{"compound": "elementary step PH3* + * → PH2* + H* on Rh(111)", "method": "RPBE//rev-vdW-DF2", "remark": "not checked against measurements", "reaction energy E_rxn, non-interacting separate adsorbates [eV]": -0.67}